| formula | symmetry | measured | method | formation energy [eV/atom] |
|---|---|---|---|---|
| Cu2GeS3TeZn | #8 | - | r²SCAN | -0.44 |
| Cu24P7S16Se16Ta | #8 | - | r2SCANh | -0.35 |
| Pr24Mg7Mo | P4/mmm | - | PBEsol | 0.05 |
| Ag2Al2SeS3 | C2 | - | r2SCAN+rVV10 | -0.85 |
| GeMn2Ru | #119 | - | r²SCAN | -0.29 |
| La11O26V4 | #2 | - | r²SCAN | -3.46 |
| NV2 | #136 | NV2 (P-31m): formation enthalpy = -264.5 kJ/mol (298 K) | r²SCAN | -1.00 |
| InP3 | #166 | - | r²SCAN | -0.14 |